Computed values

a-InGaZnO4, O atom (of a hydroxyl; neighbours Ga at 1.88 Å (which has 4 O), Zn at 2.09 Å (5 O), Zn at 2.25 Å (5 O); H at 0.974 Å; 0.97 Å from the defect) at interstitial H (charge +1; as a hydroxyl; nearest metals Ga at 2.4 Å, Zn at 2.5 Å, Zn at 2.7 Å, Zn at 2.8 Å and Ga at 3.0 Å) by r²SCAN with half a core hole (remark: such values missed their lab check; a learned potential made the glass) -> O K-edge onset energy relative to that of the same atom in the defect-free cell 2.62 eV, O K-edge XAS centroid shift vs. the same atom in the defect-free structure 1.10 eV